Calculated properties

r2SCAN gives a neutral Cu vacancy defect (site 2 of 2) in orthorhombic Cu3 Si1 (space group Pmmn) (supercell size: 32 atoms) an avg. 1NN radial relaxation around the defect (+ outward, − inward) of -0.038 Å and a largest host-atom relaxation distance of 0.073 Å. r2SCAN predicts that a neutral Ba vacancy defect (8-fold site) in tetragonal Ba1 Br2 F8 (space group I-4) (supercell size: 44 atoms) has an avg. 1NN radial relaxation around the defect (+ outward, − inward) of 0.031 Å and a largest host-atom relaxation distance of 0.159 Å. r2SCAN predicts that a neutral Hg vacancy (site 4 of 5) in Be2Hg5Te7 (space group Cm) (42-atom cell) has an avg. 1NN radial relaxation around the defect (+ outward, − inward) of -0.341 Å and a largest host-atom relaxation distance of 0.360 Å. r2SCAN predicts that a neutral In vacancy defect (site 1 of 5) in monoclinic Al1 As6 In5 (space group C2) (supercell size: 36 atoms) has an avg. 1NN radial relaxation around the defect (+ outward, − inward) of -0.231 Å and a largest host-atom relaxation distance of 0.240 Å. r2SCAN gives a neutral Pt vacancy defect (site 1 of 4) in monoclinic La1 Pt8 Sr3 (space group Cm) (supercell size: 36 atoms) an avg. 1NN radial relaxation around the defect (+ outward, − inward) of -0.009 Å and a largest host-atom relaxation distance of 0.077 Å. r2SCAN predicts that a neutral Co vacancy defect in cubic Co4 Mn1 Y1 (space group F-43m) (supercell size: 24 atoms) (remark: doubtful: the result may have an error that comes from the set-up or the analysis) has an avg. 1NN radial relaxation around the defect (+ outward, − inward) of 0.039 Å. r2SCAN predicts that a neutral Te vacancy defect (next to 3 Ba and 3 La) in rhombohedral Ba4 La3 Te8 Y1 (space group R-3m) (supercell size: 32 atoms) has an avg. 1NN radial relaxation around the defect (+ outward, − inward) of -0.041 Å and a largest host-atom relaxation distance of 0.077 Å. HSE06 predicts that a neutral As vacancy defect (site 3 of 3) in monoclinic ordered AlP<sub>0.25</sub>As<sub>0.75</sub> (space group Pm) (supercell size: 32 atoms) has an avg. 1NN radial relaxation around the defect (+ outward, − inward) of -0.238 Å and a largest host-atom relaxation distance of 0.390 Å. r2SCAN gives a neutral Y antisite on the In site in hexagonal In2 Rh1 Y6 (space group P-62m) (supercell size: 27 atoms) an avg. 1NN radial relaxation around the defect (+ outward, − inward) of 0.070 Å and a largest host-atom relaxation distance of 0.139 Å. r2SCAN predicts that a neutral Sc-on-Cu antisite in Sc3NiCu2 (space group Cmmm) (24-atom cell) has an avg. 1NN radial relaxation around the defect (+ outward, − inward) of 0.149 Å and a largest host-atom relaxation distance of 0.232 Å. r2SCAN gives a neutral Se-on-Cr antisite (site 1 of 3) in TlCr5Se8 (space group C2/m) (28-atom cell) an avg. 1NN radial relaxation around the defect (+ outward, − inward) of 0.089 Å and a largest host-atom relaxation distance of 0.470 Å. r²SCAN+rVV10 gives a neutral S vacancy defect (site 6 of 9) in rhombohedral S9 Ta1 Te1 W4 (space group R3m) (supercell size: 45 atoms) an avg. 1NN radial relaxation around the defect (+ outward, − inward) of 0.182 Å and a largest host-atom relaxation distance of 0.440 Å. r2SCAN gives a neutral Mg vacancy defect in orthorhombic ordered Mg<sub>0.5</sub>Zn<sub>0.5</sub>O (space group Pmc2<sub>1</sub>) (supercell size: 32 atoms) an avg. 1NN radial relaxation around the defect (+ outward, − inward) of 0.252 Å and a largest host-atom relaxation distance of 0.464 Å. HSE06 gives a neutral F vacancy defect (3-fold site) in monoclinic Ba1 F5 La1 (space group C2/c) (supercell size: 28 atoms) an avg. 1NN radial relaxation around the defect (+ outward, − inward) of 0.009 Å and a largest host-atom relaxation distance of 0.224 Å. r²SCAN+D3(BJ) gives a neutral S vacancy defect in trigonal Hf2 S2 Se4 Ti1 (space group P-3m1) (supercell size: 36 atoms) an avg. 1NN radial relaxation around the defect (+ outward, − inward) of 0.306 Å and a largest host-atom relaxation distance of 0.320 Å. r2SCAN gives a neutral Ga vacancy defect (site 2 of 2) in rhombohedral Ga1 Mg3 (space group R-3m) (supercell size: 32 atoms) an avg. 1NN radial relaxation around the defect (+ outward, − inward) of 0.007 Å and a largest host-atom relaxation distance of 0.090 Å. r2SCAN predicts that a neutral Zr-on-Y antisite in Y2ScZr3N6 (space group C2/m) (36-atom cell) has an avg. 1NN radial relaxation around the defect (+ outward, − inward) of -0.059 Å and a largest host-atom relaxation distance of 0.066 Å. r2SCAN gives a neutral Au antisite on the Rh site in tetragonal Au2 Rh1 Sc3 (space group P4/mmm) (supercell size: 24 atoms) an avg. 1NN radial relaxation around the defect (+ outward, − inward) of 0.045 Å and a largest host-atom relaxation distance of 0.058 Å. r2SCAN predicts that a neutral Cu vacancy defect in tetragonal Al2 Cu1 Hf1 (space group P4/mmm) (supercell size: 32 atoms) has an avg. 1NN radial relaxation around the defect (+ outward, − inward) of 0.013 Å and a largest host-atom relaxation distance of 0.040 Å. r2SCAN gives a neutral Sc vacancy defect in Heusler ScNi<sub>2</sub>Ga (supercell size: 32 atoms) an avg. 1NN radial relaxation around the defect (+ outward, − inward) of -0.231 Å and a largest host-atom relaxation distance of 0.231 Å. r2SCAN gives a neutral Nb vacancy defect in rhombohedral C5 Hf1 Nb2 Ta2 (space group R-3m) (supercell size: 40 atoms) an avg. 1NN radial relaxation around the defect (+ outward, − inward) of 0.061 Å and a largest host-atom relaxation distance of 0.076 Å. r2SCAN predicts that a neutral Ta-on-V antisite in TaVAl (space group Imma) (36-atom cell) has an avg. 1NN radial relaxation around the defect (+ outward, − inward) of 0.068 Å and a largest host-atom relaxation distance of 0.088 Å. r2SCAN predicts that a neutral Y vacancy defect in monoclinic O1 Se2 V1 Y1 (space group C2/m) (supercell size: 30 atoms) has an avg. 1NN radial relaxation around the defect (+ outward, − inward) of 0.191 Å and a largest host-atom relaxation distance of 0.229 Å. r2SCAN predicts that a neutral Al vacancy defect (next to 4 Al, 4 Nb and 4 Ni) in tetragonal Al4 Mo1 Nb1 Ni2 (space group P-4m2) (supercell size: 32 atoms) has an avg. 1NN radial relaxation around the defect (+ outward, − inward) of -0.036 Å and a largest host-atom relaxation distance of 0.212 Å. r2SCAN gives a neutral La vacancy defect in tetragonal Ba1 La1 Te2 (space group P4/mmm) (supercell size: 32 atoms) an avg. 1NN radial relaxation around the defect (+ outward, − inward) of 0.147 Å and a largest host-atom relaxation distance of 0.204 Å. r2SCAN gives a neutral Ba vacancy in Ba2Ta5O9 (space group P4/mmm) (32-atom cell) an avg. 1NN radial relaxation around the defect (+ outward, − inward) of 0.037 Å and a largest host-atom relaxation distance of 0.130 Å. r2SCAN predicts that a neutral Pd antisite on the Rh site in tetragonal Fe2 Pd9 Rh1 (space group P4/mmm) (supercell size: 48 atoms) has an avg. 1NN radial relaxation around the defect (+ outward, − inward) of 0.020 Å and a largest host-atom relaxation distance of 0.024 Å. r²SCAN+D3(BJ) predicts that a neutral S antisite on the Se site in trigonal Hf1 S4 Se2 Zr2 (space group P-3m1) (supercell size: 36 atoms) has an avg. 1NN radial relaxation around the defect (+ outward, − inward) of -0.027 Å and a largest host-atom relaxation distance of 0.029 Å. r2SCAN predicts that a neutral K vacancy in KInSbH (space group R3m) (52-atom cell) has an avg. 1NN radial relaxation around the defect (+ outward, − inward) of 0.129 Å and a largest host-atom relaxation distance of 0.135 Å. r2SCAN predicts that a neutral N vacancy defect (next to 4 Hf and 2 V) in orthorhombic C1 Hf3 N3 V1 (space group Amm2) (supercell size: 32 atoms) has an avg. 1NN radial relaxation around the defect (+ outward, − inward) of 0.049 Å and a largest host-atom relaxation distance of 0.067 Å. r2SCAN gives a neutral P vacancy defect (site 1 of 4) in rhombohedral Al1 Ga6 N3 P4 (space group R3m) (supercell size: 42 atoms) an avg. 1NN radial relaxation around the defect (+ outward, − inward) of -0.189 Å and a largest host-atom relaxation distance of 0.323 Å. r2SCAN gives a neutral N vacancy defect (5-fold site) in orthorhombic Mg3 Mn1 N3 (space group Cmcm) (supercell size: 28 atoms) an avg. 1NN radial relaxation around the defect (+ outward, − inward) of 0.071 Å and a largest host-atom relaxation distance of 0.250 Å.